With r2SCAN+rVV10, we obtain for the band of the C-H stretch of CH bonded to two C and two Ru (2 modes per cell) at the reacting site after the step RuCp2 → C10H9Ru* + H* (RuCp2 dissociates at a C-H bond of a ring) on pristine Ru(0001) (A_cell = 1.0 nm²) (remark: the product may have lower forms) an average interatomic distance in the bonds that stretch of 1.086 angstrom and a longitudinal Cartesian force constant between the bonded atoms of 31.9 eV/Å². Calculations on the band of the Si-O stretch of OH bonded to Si (mixed with the motion of the slab's own bonds; 2 modes per cell) at the reacting site before the step O-HfI3* + H → O-HfI2* + HI (earlier: HfI4 binds at O-H and loses I as HI) on α-cristobalite SiO₂(101) with a single-silanol density of 4.9 nm⁻² (A_cell = 1.6 nm²) with rev-vdW-DF2 yield an average interatomic distance in the bonds that stretch of 1.640 angstrom. Calculations on the band of the Al-N stretch of NH2 bonded to Al (2 modes per cell) at the reacting site after the step N-H* + Hf(NMe2)4 → N-Hf(NMe2)3* + HNMe2 on (NH₂ + H)/AlN(101̄0) at full coverage (one NH₂ atop each surface Al, one H atop each surface N) (A_cell = 0.9 nm²) with r2SCAN+rVV10 (remark: the product may have lower forms) yield an average interatomic distance in the bonds that stretch of 1.826 angstrom. Calculations on the band of the C-H stretch of CH bonded to two C and two Mo (the lower in wavenumber of 2 such; one mode per cell) at the reacting site after the step C5H5* → C5H4* + H* (earlier: Cp is adsorbed alone) on pristine Mo(110) (A_cell = 1.1 nm²) with r2SCAN+rVV10 (remark: the product may have lower forms) yield an average interatomic distance in the bonds that stretch of 1.115 angstrom and a longitudinal Cartesian force constant between the bonded atoms of 25.3 eV/Å². With PBEsol, we obtain for the band of the O-H stretch of hydrogen-bonded OH bonded to two Al and Zn (the higher in wavenumber of 2 such; one mode per cell) at the reacting site after the step O-SiMe3* + ZnEt2 → O-ZnEt* + SiMe3Et (earlier: SiMe3(NMe2) binds at O-H and loses NMe2 as HNMe2) on hydroxylated α-Al₂O₃(0001) surface with 15.3 bridging OH groups per nm² (A_cell = 1.4 nm²) (remark: another conformer than in r2SCAN+rVV10; the product may have lower forms) an average interatomic distance in the bonds that stretch of 0.985 angstrom. With r2SCAN+rVV10, we obtain for the band of the Hf-O stretch of OH bonded to two Hf (mixed with the antisymmetric Hf-O stretch of O bonded to four Hf; antisymmetric Hf-O stretch of O bonded to C and two Hf; one mode per cell) at the reacting site after the step O-H* + Hf(OMe)4 → O-Hf(OMe)3* + MeOH on HfO₂(1̄11) (monoclinic, hydroxylated, terminal OH 2.3/nm², bridging OH 2.3/nm²) (A_cell = 1.3 nm²) (remark: the product may have lower forms) an average interatomic distance in the bonds that stretch of 2.104 angstrom and a longitudinal Cartesian force constant between the bonded atoms of 7.1 eV/Å². Calculations on the band of the symmetric N-C stretch of CH3 bonded to N (mixed with the rock of CH3 bonded to N; one mode per cell) at the reacting site after the step Si-H* + Mo(NtBu)2(NMe2)2 → Si-Mo(NtBu)2(NMe2)* + HNMe2 on H–Si(100)(2×1) with one Si–H bond per dimer atom (A_cell = 1.2 nm²) with PBEsol (remark: the product may have lower forms) yield an average interatomic distance in the bonds that stretch of 1.450 angstrom. With rev-vdW-DF2, we obtain for the band of the Mo-O stretch of O bonded to Mo (the lower in wavenumber of 2 such; one mode per cell) at the reacting site after the step S-H* + MoO2Cl2 → S-MoO2Cl* + HCl on sphalerite-type ZnS(110) with a 2:1 mix of molecular and dissociated (SH + H) H₂S, totaling one molecule per surface Zn (A_cell = 1.2 nm²) (remark: the product may have lower forms) an average interatomic distance in the bonds that stretch of 1.722 angstrom. With PBEsol, we obtain for the band of the Mo-Ge stretch of Ge bonded to three Ge and Mo (mixed with the motion of the slab's own bonds; one mode per cell) at the reacting site after the step MoO2Cl* → MoO2* + Cl* (earlier: MoO2Cl2 dissociates at its bond to Cl) on Ge(100)-p(2×2) (clean, buckled dimers) (A_cell = 1.3 nm²) (remark: the product may have lower forms) an average interatomic distance in the bonds that stretch of 2.431 angstrom. Calculations on the band of the C-H stretch of CH bonded to two C and Pt (3 modes per cell) at the reacting site after the step Pt(MeCp)Me3 → C9H15Pt* + H* (Pt(MeCp)Me3 dissociates at a C-H bond of the ring's methyl) on Ir(111) with a (2×2) O adlayer at quarter-monolayer coverage in fcc hollows (A_cell = 1.0 nm²) with r2SCAN+rVV10 (remark: the product may have lower forms) yield an average interatomic distance in the bonds that stretch of 1.081 angstrom and a longitudinal Cartesian force constant between the bonded atoms of 33.9 eV/Å². Calculations on the band of the Ga-O stretch of O bonded to Ga, In and Sn (mixed with the Sn-O stretch of O bonded to Ga, In and Sn; one mode per cell) at the reacting site before the step O-SnMe3* + H2O → O-SnMe2(OH)* + CH4 (earlier: SnMe4 binds at O-H and loses Me as CH4) on a-InGaZnO₄ with 6.9 surface OH sites per nm² (A_cell = 1.2 nm²) with PBEsol (remark: one small patch, and a learned potential made the glass) yield an average interatomic distance in the bonds that stretch of 1.856 angstrom. Calculations on the band of the Si-N stretch of NH2 bonded to Hf and Si (4 modes per cell) at the reacting site before the step N-H* + N-HfCl3* → (N)2HfCl2* + HCl (earlier: HfCl4 binds at N-H and loses Cl as HCl) on β-Si₃N₄(0001) with surface densities of 6.0 nm⁻² for NH₂ and 6.0 nm⁻² for NH (A_cell = 1.5 nm²) with rev-vdW-DF2 yield an average interatomic distance in the bonds that stretch of 1.770 angstrom.